Q: What does WC give for LaCu3O4 (space group Pm-3n) (at 4 GPa)?
A: The density of states within about 0.4 eV of the Fermi energy is 0.398 states/eV per atom.

Task: estimate the DFT-HSE06 result for Lu3Si (space group Pm-3m).
Answer: density of states within about 0.4 eV of the Fermi energy 0.872 states/eV per atom

Q: What does DFT (LDA) give for Ni2Pd8Ga (space group C2/m) (no spin)?
A: The density of states within about 0.4 eV of the Fermi energy is 1.517 states/eV per atom.

Task: estimate the DFT-PBEsol result for Ni5Au3In4 (space group P3m1).
Answer: density of states within about 0.4 eV of the Fermi energy 0.607 states/eV per atom

Q: What does DFT-HSE06 give for Ta2MnPd9 (space group I4/mmm) ([100] axis strained uniaxially by -2.4%) (remark: not the ground state)?
A: The density of states within about 0.4 eV of the Fermi energy is 0.344 states/eV per atom, the spin polarization near EF is 13.21 %, the maximum local spin moment is 4.542 μB and the uniaxial stress (tension positive) is -7.175 GPa.

Task: estimate the HISS result for CaMnRuSi2 (space group I-4m2) (FM configuration).
Answer: density of states within about 0.4 eV of the Fermi energy 0.302 states/eV per atom, spin polarization near EF -17.23 % and maximum local spin moment 3.771 μB

Task: estimate the DFT-r2SCAN result for B7N5P2 (space group R3m) (-0.75% (11-20) biaxial strain).
Answer: density of states within about 0.4 eV of the Fermi energy 0.046 states/eV per atom, strain energy per atom 1.996 meV atom⁻¹ and half-trace of the in-plane stress tensor (compression negative) -5.584 GPa

Task: estimate the DFT-HSE06 result for SrNiPdAlSi (space group Pma2).
Answer: density of states within about 0.4 eV of the Fermi energy 0.496 states/eV per atom

Task: estimate the r2SCAN+D3(BJ) result for As2S3O2 (space group C2/c) (remark: doubtful).
Answer: density of states within about 0.4 eV of the Fermi energy 0.246 states/eV per atom

Q: What does DFT-HSE06 give for Y5Ti3N8 (space group R-3m) ([1-100] axis strained uniaxially by +1.6%)?
A: The density of states within about 0.4 eV of the Fermi energy is 0.225 states/eV per atom, the strain energy per atom is 3.453 meV atom⁻¹ and the uniaxial stress (tension positive) is 5.553 GPa.

Q: What does DFT-PBEsol give for BaScRhO6 (space group P-31c)?
A: The density of states within about 0.4 eV of the Fermi energy is 0.636 states/eV per atom, the spin polarization near EF is 20.98 % and the maximum local spin moment is 0.738 μB.

Task: estimate the DFT (LDA) result for MoNbS4 (space group Pmmn).
Answer: density of states within about 0.4 eV of the Fermi energy 0.528 states/eV per atom

Q: What does mBEEF give for MoNi5Si6 (space group P4mm)?
A: The density of states within about 0.4 eV of the Fermi energy is 0.336 states/eV per atom.

Q: What does MS0 give for ordered Zr2ZnIn0.25Ga0.75 (space group Immm) (-4.5% (010) biaxial strain)?
A: The density of states within about 0.4 eV of the Fermi energy is 0.682 states/eV per atom.

Task: estimate the DFT-PBEsol result for ordered Sn1.25Si0.75Pb (space group P3m1) (at a pressure of 1 GPa).
Answer: density of states within about 0.4 eV of the Fermi energy 0.246 states/eV per atom

Task: estimate the DFT-HSE06 result for Ti6C3S2 (space group C2/m) (+2% (100) biaxial strain).
Answer: density of states within about 0.4 eV of the Fermi energy 0.364 states/eV per atom, strain energy per atom 9.340 meV atom⁻¹ and half-trace of the in-plane stress tensor (compression negative) 5.702 GPa

Task: estimate the rev-vdW-DF2 result for TaPtTe5 (space group Cmcm) (-1.5% (010) biaxial strain).
Answer: density of states within about 0.4 eV of the Fermi energy 0.297 states/eV per atom, strain energy per atom 5.959 meV atom⁻¹ and half-trace of the in-plane stress tensor (compression negative) -2.302 GPa

Q: What does r2SCAN+D3(BJ) give for VSn3Se8 (space group P-3m1) (-2.25% biaxial strain in (0001), no Poisson relaxation)?
A: The density of states within about 0.4 eV of the Fermi energy is 0.271 states/eV per atom, the spin polarization near EF is 66.63 % and the maximum local spin moment is 1.561 μB.

Q: What does rSCAN give for WTiSi2C4 (space group P3m1) (P3m1 configuration, 20% heteroatomic pairs) (remark: doubtful: the average over energy may be far from the value at the Fermi level itself, and can even change the other way)?
A: The density of states within about 0.4 eV of the Fermi energy is 0.270 states/eV per atom.

Q: What does DFT-PBEsol give for Sc2CrNi9 (space group P4/mmm) (+1.5% [001] uniaxial strain, lateral dimensions fixed)?
A: The density of states within about 0.4 eV of the Fermi energy is 0.876 states/eV per atom, the spin polarization near EF is 30.43 %, the maximum local spin moment is 1.199 μB, the strain energy per atom is 2.025 meV atom⁻¹ and the uniaxial stress (tension positive) is 3.840 GPa.

Q: What does DFT-PBEsol give for AgCu2MnSe4 (space group Aem2)?
A: The density of states within about 0.4 eV of the Fermi energy is 0.551 states/eV per atom, the spin polarization near EF is 43.21 %, the maximum local spin moment is 2.672 μB and the total-energy difference E − E(ordered I-42m) is 8.770 meV atom⁻¹.

Q: What does DFT-PBEsol give for TiRhCoGa (space group F-43m)?
A: The density of states within about 0.4 eV of the Fermi energy is 0.646 states/eV per atom, the spin polarization near EF is 27.38 % and the maximum local spin moment is 0.726 μB.

Q: What does DFT-r2SCAN give for Hf7Ni6 (space group R-3m)?
A: The density of states within about 0.4 eV of the Fermi energy is 0.938 states/eV per atom.

Q: What does DFT-PBEsol give for RuIrNi3Al5 (space group P-1) (P-1 order with 67% unlike pairs)?
A: The density of states within about 0.4 eV of the Fermi energy is 0.550 states/eV per atom, the Hill shear modulus is 73.22 GPa, the Young's modulus (Voigt–Reuss–Hill average) is 191.5 GPa, the highest phonon frequency at q = 0 for the cell used in the calculation is 408.5 1/cm, the total-energy difference E − E(ordered Cm) is 1.181 meV atom⁻¹ and the ν (Hill average) is 0.308.